Relaxed structures from a DFT study of O on Sb's site at the Sb core of the 90° Shockley partial in GaSb (F-43m)

They can include metastable forms and reference structures, such as a clean host or a free molecule. Learned potentials proposed many of the starting structures, and made any amorphous part.

The defect in the dipole's cell (Ga288OSb287, charge -1), relaxed in r2SCAN:
576
Lattice="21.2393 -21.3152 0.0118 23.7565 21.3152 -0.032 0 0 17.3492" pbc="T T T"
Sb 22.121 -18.206 0.034
Ga 24.597 -17.308 0.024
Sb 16.973 -14.64 0.026
Sb 24.492 -14.649 0.014
Ga 19.481 -13.75 0.024
Ga 26.959 -13.712 0.002
Sb 11.882 -11.107 0.027
Sb 19.443 -11.087 0.015
Ga 21.953 -10.204 0.007
Sb 21.985 -7.543 0.004
Ga 24.494 -6.653 -0.005
Ga 9.303 -6.627 0.025
Ga 16.983 -6.645 0.001
Sb 9.21 -3.961 0.028
Ga 4.142 -3.108 0.033
Ga 19.659 -3.102 -0.005
Ga 34.384 -2.823 0.033
Sb 20.025 -0.455 -0.005
Sb 22.865 3.105 -0.011
Sb 38.365 3.076 0.033
Sb 15.521 3.24 -0.005
Ga 25.395 4.003 -0.01
Ga 40.858 4.017 0.013
Ga 17.997 4.069 -0.005
Sb 33.113 6.573 0.02
Sb 18.063 6.704 -0.001
Sb 25.507 6.662 -0.007
Ga 28.034 7.532 0.001
Ga 35.635 7.509 0.006
Ga 20.55 7.575 -0.008
Sb 20.569 10.222 0.002
Sb 28.067 10.198 0.001
Ga 15.59 11.097 0.019
Ga 23.058 11.113 -0.005
Ga 30.588 11.076 0.018
Sb 23.014 13.769 0.002
Sb 30.557 13.75 0.004
Ga 18.02 14.631 0.018
Ga 25.509 14.653 -0.001
Sb 25.401 17.311 0.002
Ga 20.363 18.199 0.026
Sb 39.15 -4.04 0.058
Sb 3.763 -0.451 0.117
Sb 41.246 -0.462 0.062
Ga 1.217 0.448 0.064
Ga 8.599 0.429 0.087
Ga 38.699 0.422 0.122
Ga 33.099 3.877 0.064
Sb 15.547 13.745 0.066
Ga 14.953 0.68 0.34
Ga 12.663 0.666 1.34
Ga 34.355 0.044 1.73
Sb 13.228 -3.862 2.006
Sb 31.522 -0.572 2.037
Sb 11.882 3.159 2.022
Sb 30.63 -11.08 2.133
Ga 33.127 -10.252 2.143
Sb 33.1 -7.62 2.139
Ga 28.222 -6.665 2.144
Ga 13.172 -6.553 2.1
Sb 28.332 -4.015 2.136
Ga 30.833 -3.149 2.136
Ga 15.859 -3.043 2.14
Sb 23.762 -0.442 2.14
Ga 26.327 0.445 2.075
Sb 34.429 2.82 2.14
Sb 26.661 3.095 2.139
Ga 29.243 3.936 2.143
Ga 7.033 4.058 2.126
Ga 14.291 4.156 2.128
Ga 9.42 7.604 2.091
Sb 18.387 -18.189 2.21
Ga 20.876 -17.293 2.204
Sb 20.753 -14.639 2.188
Sb 28.194 -14.616 2.153
Ga 15.668 -13.789 2.195
Ga 23.246 -13.753 2.179
Sb 15.656 -11.102 2.179
Sb 23.204 -11.097 2.171
Ga 10.625 -10.176 2.2
Ga 18.179 -10.202 2.186
Ga 25.694 -10.198 2.166
Sb 10.634 -7.474 2.187
Sb 18.214 -7.529 2.188
Sb 25.726 -7.547 2.158
Ga 20.743 -6.651 2.175
Ga 35.51 -6.6 2.197
Sb 5.452 -3.976 2.209
Sb 20.872 -3.988 2.177
Ga 23.402 -3.089 2.156
Ga 37.91 -3.091 2.213
Ga 7.959 -3.025 2.241
Sb 37.281 -0.506 2.199
Sb 16.419 -0.427 2.24
Ga 18.912 0.453 2.194
Ga 42.489 0.471 2.188
Sb 4.597 3.102 2.182
Sb 19.153 3.111 2.164
Ga 36.968 3.877 2.171
Ga 21.652 4.006 2.16
Sb 29.313 6.615 2.155
Sb 36.903 6.579 2.171
Sb 21.764 6.663 2.16
Sb 14.352 6.767 2.16
Ga 31.864 7.462 2.208
Ga 16.841 7.589 2.165
Ga 24.266 7.561 2.16
Sb 16.841 10.226 2.176
Sb 24.303 10.221 2.165
Sb 31.878 10.168 2.183
Ga 19.322 11.107 2.168
Ga 26.812 11.108 2.167
Sb 19.275 13.753 2.177
Sb 26.784 13.772 2.17
Ga 21.751 14.646 2.171
Ga 29.295 14.672 2.175
Sb 21.638 17.298 2.176
Ga 24.109 18.196 2.167
Sb 23.757 20.854 2.184
Sb 35.431 -3.917 2.264
Ga 5.077 0.455 2.267
Sb 7.67 -0.36 2.424
Sb 12.669 -0.378 3.873
Ga 30.108 0.367 4.134
Ga 12.079 -2.974 4.23
Sb 27.538 -0.465 4.225
Ga 10.675 4.113 4.221
Sb 10.658 6.744 4.244
Sb 24.483 -14.654 4.349
Ga 26.961 -13.763 4.337
Sb 19.453 -11.093 4.348
Sb 26.911 -11.116 4.331
Ga 14.393 -10.164 4.338
Ga 21.961 -10.208 4.34
Ga 29.392 -10.239 4.311
Sb 29.389 -7.608 4.317
Sb 14.41 -7.468 4.309
Sb 21.997 -7.548 4.334
Ga 31.885 -6.816 4.321
Ga 24.502 -6.649 4.323
Sb 31.911 -4.206 4.303
Sb 24.631 -3.993 4.312
Ga 19.625 -3.078 4.341
Ga 27.142 -3.101 4.294
Sb 41.239 -0.447 4.316
Ga 22.56 0.455 4.342
Ga 38.674 0.453 4.26
Sb 30.505 3.005 4.311
Sb 15.44 3.106 4.271
Sb 22.881 3.108 4.321
Sb 38.333 3.104 4.347
Sb 8.208 3.23 4.329
Ga 17.924 3.998 4.325
Ga 25.413 4 4.305
Ga 40.842 4.015 4.338
Sb 18.032 6.655 4.328
Sb 25.523 6.666 4.318
Ga 20.524 7.543 4.326
Ga 28.052 7.544 4.315
Ga 35.633 7.49 4.343
Ga 13.129 7.62 4.324
Sb 13.113 10.245 4.322
Sb 20.554 10.196 4.329
Sb 28.093 10.22 4.326
Ga 15.591 11.126 4.323
Ga 23.043 11.096 4.333
Ga 30.619 11.124 4.336
Sb 15.546 13.773 4.325
Sb 23.003 13.752 4.338
Sb 30.622 13.817 4.335
Ga 18.023 14.645 4.336
Ga 25.495 14.639 4.336
Sb 25.378 17.296 4.337
Ga 20.381 18.216 4.332
Sb 22.128 -18.203 4.371
Ga 24.603 -17.305 4.364
Sb 16.98 -14.642 4.36
Ga 19.489 -13.754 4.356
Sb 11.883 -11.121 4.362
Ga 16.957 -6.605 4.354
Ga 9.387 -6.506 4.365
Sb 39.173 -4.024 4.35
Sb 17.048 -3.932 4.361
Sb 9.411 -3.793 4.368
Ga 4.109 -3.122 4.366
Sb 3.747 -0.461 4.369
Sb 20.003 -0.431 4.414
Ga 15.157 0.433 4.388
Ga 1.234 0.456 4.356
Ga 33.163 3.689 4.381
Sb 33.142 6.458 4.354
Ga 34.274 -3.128 4.557
Ga 8.784 0.66 4.699
Sb 33.807 -0.543 4.994
Ga 11.07 0.65 5.699
Sb 31.224 -0.681 6.277
Ga 26.348 0.459 6.413
Sb 11.822 3.142 6.369
Ga 9.428 7.578 6.435
Sb 18.361 -18.2 6.545
Ga 20.857 -17.307 6.539
Sb 20.743 -14.65 6.53
Sb 28.189 -14.614 6.521
Ga 23.238 -13.766 6.521
Ga 15.706 -13.743 6.526
Sb 15.677 -11.072 6.504
Sb 23.192 -11.109 6.513
Sb 30.632 -11.1 6.477
Ga 10.624 -10.182 6.527
Ga 18.198 -10.193 6.513
Ga 25.681 -10.216 6.497
Ga 33.116 -10.239 6.508
Sb 25.7 -7.567 6.497
Sb 33.112 -7.615 6.511
Sb 10.632 -7.482 6.53
Sb 18.233 -7.53 6.503
Ga 20.758 -6.65 6.5
Ga 28.193 -6.703 6.486
Ga 13.167 -6.556 6.498
Sb 28.265 -4.062 6.48
Sb 5.425 -4.013 6.524
Sb 20.889 -3.992 6.49
Sb 13.215 -3.862 6.486
Ga 30.758 -3.268 6.451
Ga 7.918 -3.054 6.517
Ga 23.421 -3.093 6.48
Ga 37.966 -3.143 6.531
Sb 37.701 -0.484 6.508
Sb 23.811 -0.449 6.475
Ga 42.496 0.46 6.481
Sb 4.594 3.111 6.524
Sb 19.128 3.106 6.498
Sb 26.655 3.108 6.471
Ga 14.307 4.013 6.455
Ga 21.644 3.994 6.484
Ga 29.219 3.967 6.451
Ga 37.05 3.981 6.544
Ga 7.041 4.065 6.527
Sb 29.304 6.636 6.481
Sb 14.329 6.665 6.471
Sb 21.758 6.655 6.493
Sb 36.956 6.65 6.516
Ga 24.265 7.545 6.487
Ga 31.857 7.469 6.489
Ga 16.807 7.565 6.485
Sb 16.82 10.215 6.49
Sb 24.299 10.206 6.497
Sb 31.875 10.172 6.496
Ga 19.312 11.082 6.492
Ga 26.808 11.087 6.495
Sb 19.274 13.729 6.489
Sb 26.771 13.751 6.501
Ga 21.746 14.649 6.501
Ga 29.28 14.639 6.5
Sb 21.637 17.305 6.502
Ga 24.112 18.204 6.505
Sb 23.799 20.868 6.503
Ga 35.593 -6.764 6.557
Sb 35.564 -4.142 6.602
Ga 15.81 -3.002 6.553
Sb 7.328 -0.437 6.623
Ga 4.845 0.447 6.579
Ga 18.685 0.461 6.572
Sb 34.557 3 6.643
Sb 16.08 -0.341 6.734
Ga 35.234 0.405 6.962
Sb 11.067 -0.412 8.211
Ga 30.136 0.435 8.503
Ga 29.409 -10.209 8.644
Sb 14.445 -7.516 8.645
Ga 27.127 -3.098 8.643
Ga 11.707 -3.007 8.558
Sb 27.556 -0.457 8.572
Ga 38.895 0.426 8.647
Ga 22.56 0.458 8.621
Sb 30.488 3.076 8.619
Ga 25.404 3.999 8.642
Ga 10.688 4.086 8.557
Sb 10.648 6.713 8.602
Ga 13.131 7.56 8.638
Sb 13.123 10.185 8.642
Sb 22.115 -18.21 8.712
Ga 24.591 -17.313 8.701
Sb 24.487 -14.655 8.69
Sb 16.974 -14.639 8.702
Ga 19.483 -13.751 8.7
Ga 26.953 -13.721 8.678
Sb 11.883 -11.104 8.704
Sb 19.444 -11.087 8.69
Sb 26.918 -11.08 8.67
Ga 14.405 -10.195 8.677
Ga 21.953 -10.204 8.681
Sb 29.426 -7.566 8.654
Sb 21.983 -7.543 8.677
Ga 24.491 -6.653 8.666
Ga 31.918 -6.705 8.673
Ga 9.301 -6.63 8.699
Ga 16.984 -6.642 8.675
Sb 31.968 -4.06 8.666
Sb 39.201 -4.095 8.672
Sb 9.207 -3.963 8.703
Sb 17.108 -3.98 8.665
Sb 24.614 -3.992 8.66
Ga 4.138 -3.112 8.707
Ga 19.661 -3.099 8.662
Sb 20.035 -0.451 8.656
Sb 41.381 -0.466 8.687
Sb 8.27 3.105 8.664
Sb 22.871 3.108 8.653
Sb 38.354 3.059 8.709
Sb 15.521 3.242 8.666
Ga 33.09 3.898 8.717
Ga 40.845 4.015 8.696
Ga 17.995 4.081 8.663
Sb 33.107 6.587 8.688
Sb 18.056 6.719 8.662
Sb 25.512 6.659 8.657
Ga 28.041 7.527 8.656
Ga 35.634 7.513 8.679
Ga 20.548 7.577 8.661
Sb 20.563 10.224 8.667
Sb 28.068 10.194 8.668
Ga 15.606 11.058 8.682
Ga 23.054 11.111 8.666
Ga 30.596 11.055 8.677
Sb 15.577 13.689 8.715
Sb 30.559 13.737 8.673
Sb 23.009 13.767 8.672
Ga 18.046 14.584 8.667
Ga 25.505 14.65 8.672
Sb 25.397 17.309 8.674
Ga 20.396 18.184 8.683
Ga 34.468 -3.265 8.825
Sb 3.76 -0.455 8.799
Ga 1.216 0.444 8.752
Ga 8.592 0.425 8.765
Ga 14.955 0.68 9.012
Sb 35.001 -0.705 9.382
Ga 12.665 0.663 10.014
Sb 13.23 -3.861 10.681
Sb 37.601 -0.662 10.685
Ga 26.277 0.459 10.739
Sb 11.883 3.156 10.697
Sb 28.188 -14.628 10.828
Sb 23.197 -11.103 10.846
Sb 30.622 -11.104 10.808
Ga 33.122 -10.293 10.82
Ga 25.686 -10.206 10.841
Sb 33.108 -7.672 10.82
Sb 25.71 -7.554 10.833
Ga 20.737 -6.655 10.847
Ga 28.204 -6.676 10.818
Ga 13.173 -6.552 10.775
Sb 20.862 -3.99 10.848
Sb 28.298 -4.021 10.813
Ga 30.796 -3.167 10.833
Ga 23.389 -3.092 10.823
Ga 15.862 -3.041 10.814
Sb 31.087 -0.505 10.758
Sb 23.73 -0.442 10.809
Sb 19.154 3.119 10.833
Sb 26.645 3.103 10.81
Ga 7.03 4.048 10.802
Ga 21.656 4.006 10.829
Ga 29.219 3.958 10.812
Ga 14.293 4.153 10.802
Sb 29.302 6.63 10.829
Sb 36.884 6.557 10.847
Sb 21.764 6.665 10.832
Sb 14.353 6.763 10.834
Ga 9.415 7.585 10.766
Ga 16.843 7.584 10.844
Ga 24.269 7.556 10.83
Sb 24.3 10.218 10.838
Ga 19.325 11.095 10.844
Ga 26.811 11.102 10.838
Sb 26.779 13.768 10.844
Ga 21.754 14.639 10.849
Ga 29.293 14.663 10.845
Ga 24.112 18.191 10.847
Sb 18.379 -18.198 10.89
Ga 20.87 -17.3 10.883
Sb 20.747 -14.647 10.866
Ga 15.653 -13.802 10.87
Ga 23.24 -13.76 10.855
Sb 15.649 -11.111 10.856
Ga 10.624 -10.176 10.877
Ga 18.173 -10.21 10.861
Sb 10.634 -7.474 10.863
Sb 18.209 -7.535 10.862
Ga 35.584 -6.829 10.929
Sb 5.447 -3.982 10.884
Ga 37.998 -3.275 10.864
Ga 7.955 -3.028 10.916
Sb 16.428 -0.425 10.911
Ga 18.924 0.458 10.861
Ga 42.477 0.462 10.889
Sb 4.594 3.095 10.858
Ga 36.935 3.845 10.863
Ga 31.854 7.468 10.885
Sb 16.843 10.218 10.86
Sb 31.875 10.171 10.86
Sb 19.28 13.738 10.852
Sb 21.643 17.291 10.852
Sb 23.749 20.849 10.879
Sb 35.559 -4.211 11.002
Ga 5.065 0.449 10.951
Sb 34.286 3.007 10.956
Sb 7.662 -0.364 11.104
Ga 33.526 0.451 11.219
Sb 12.677 -0.378 12.547
Ga 12.081 -2.974 12.904
Ga 29.859 0.441 12.877
Sb 15.443 3.107 12.946
Ga 10.676 4.106 12.896
Sb 10.657 6.736 12.92
Sb 22.127 -18.21 13.048
Ga 24.602 -17.311 13.039
Sb 16.96 -14.665 13.036
Sb 24.478 -14.662 13.024
Ga 19.473 -13.77 13.032
Ga 26.955 -13.773 13.011
Sb 11.88 -11.126 13.04
Sb 19.441 -11.107 13.023
Sb 26.9 -11.129 13.005
Ga 29.381 -10.261 12.983
Ga 14.389 -10.169 13.015
Ga 21.949 -10.219 13.016
Sb 21.982 -7.559 13.009
Sb 29.367 -7.632 12.986
Sb 14.408 -7.471 12.984
Ga 31.865 -6.865 12.982
Ga 24.484 -6.659 12.999
Ga 16.955 -6.608 13.03
Ga 9.386 -6.505 13.039
Sb 31.862 -4.257 12.975
Sb 24.597 -4.003 12.987
Sb 17.048 -3.933 13.036
Sb 9.411 -3.792 13.042
Ga 4.104 -3.126 13.045
Ga 19.623 -3.078 13.017
Ga 27.099 -3.11 12.971
Sb 27.376 -0.458 12.95
Sb 41.166 -0.468 12.999
Ga 38.565 0.427 13.009
Ga 22.558 0.456 13.028
Sb 30.433 3.047 13.015
Sb 22.877 3.108 12.998
Sb 38.297 3.078 13.035
Sb 8.209 3.224 13.004
Ga 17.929 3.997 13.002
Ga 25.408 4 12.988
Ga 40.825 3.989 13.016
Sb 18.034 6.654 13.009
Sb 25.52 6.666 12.997
Ga 20.525 7.544 13.005
Ga 28.048 7.545 13
Ga 35.624 7.482 13.027
Ga 13.129 7.603 13.002
Sb 13.117 10.224 13.003
Sb 20.551 10.199 13.014
Sb 28.089 10.221 13.005
Ga 15.607 11.066 13.044
Ga 23.042 11.094 13.011
Ga 30.614 11.128 13.014
Sb 22.998 13.752 13.021
Sb 30.62 13.819 13.01
Ga 18.042 14.6 13.033
Ga 25.492 14.637 13.014
Sb 25.371 17.294 13.021
Ga 20.396 18.203 13.019
Sb 39.209 -4.074 13.057
Ga 34.273 -3.311 13.136
Sb 3.731 -0.466 13.057
Sb 20.002 -0.431 13.091
Ga 1.21 0.447 13.057
Ga 15.166 0.433 13.061
Sb 33.101 6.532 13.092
Sb 15.579 13.698 13.092
Ga 33.071 3.812 13.178
Ga 8.789 0.656 13.373
Sb 33.75 -0.735 13.626
Ga 11.075 0.649 14.371
Sb 31.132 -0.689 14.882
Sb 11.823 3.141 15.045
Sb 28.224 -4.073 15.145
Ga 30.707 -3.285 15.11
Ga 14.309 4.01 15.132
Ga 9.429 7.578 15.11
Sb 18.359 -18.208 15.218
Ga 20.857 -17.315 15.211
Sb 20.736 -14.657 15.204
Sb 28.19 -14.614 15.195
Ga 15.676 -13.78 15.201
Ga 23.232 -13.772 15.196
Sb 15.661 -11.099 15.178
Sb 23.186 -11.115 15.188
Sb 30.631 -11.099 15.15
Ga 10.624 -10.178 15.204
Ga 18.183 -10.21 15.188
Ga 25.675 -10.223 15.172
Ga 33.118 -10.245 15.181
Sb 25.688 -7.575 15.17
Sb 33.105 -7.62 15.178
Sb 10.633 -7.479 15.204
Sb 18.224 -7.543 15.179
Ga 20.749 -6.659 15.177
Ga 28.179 -6.713 15.155
Ga 13.168 -6.555 15.173
Sb 5.426 -4.012 15.199
Sb 20.879 -3.998 15.169
Sb 13.217 -3.862 15.161
Ga 37.968 -3.173 15.211
Ga 7.92 -3.054 15.191
Ga 23.41 -3.099 15.167
Ga 15.812 -3.002 15.229
Sb 23.781 -0.453 15.186
Ga 42.4 0.442 15.195
Ga 26.305 0.465 15.172
Sb 4.597 3.111 15.198
Sb 19.13 3.102 15.176
Sb 26.632 3.112 15.17
Ga 36.98 3.9 15.239
Ga 21.644 3.992 15.166
Ga 29.189 3.975 15.174
Ga 7.044 4.066 15.2
Sb 29.291 6.645 15.18
Sb 36.921 6.591 15.193
Sb 14.331 6.661 15.152
Sb 21.759 6.654 15.171
Ga 16.813 7.548 15.18
Ga 24.265 7.544 15.168
Ga 31.83 7.516 15.214
Sb 16.83 10.194 15.208
Sb 24.299 10.205 15.175
Sb 31.864 10.203 15.192
Ga 19.314 11.085 15.187
Ga 26.808 11.088 15.175
Sb 19.272 13.735 15.205
Sb 26.772 13.751 15.178
Ga 29.28 14.641 15.175
Ga 21.744 14.652 15.189
Sb 21.628 17.311 15.202
Ga 24.105 18.206 15.193
Sb 23.739 20.865 15.197
Ga 35.562 -6.719 15.263
Sb 35.528 -4.065 15.306
Sb 37.593 -0.536 15.279
Sb 7.333 -0.437 15.298
Ga 4.851 0.447 15.251
Ga 18.686 0.458 15.252
Sb 16.08 -0.341 15.411
Sb 34.489 2.847 15.367
Ga 35.051 0.131 15.74
Sb 11.071 -0.412 16.883
Ga 11.709 -3.006 17.232
Ga 10.689 4.091 17.232
Sb 26.927 -11.068 17.343
Ga 14.404 -10.199 17.349
Ga 29.419 -10.187 17.315
Sb 14.444 -7.519 17.318
Sb 29.438 -7.539 17.32
Ga 31.934 -6.662 17.327
Sb 17.107 -3.983 17.342
Sb 24.619 -3.992 17.34
Sb 31.986 -4.002 17.293
Ga 27.133 -3.095 17.329
O 34.487 -0.852 17.316
Sb 27.627 -0.466 17.268
Ga 30.269 0.374 17.254
Ga 22.545 0.456 17.326
Sb 30.505 3.043 17.304
Sb 8.272 3.109 17.339
Sb 10.649 6.72 17.278
Ga 13.132 7.568 17.315
Sb 13.12 10.197 17.322
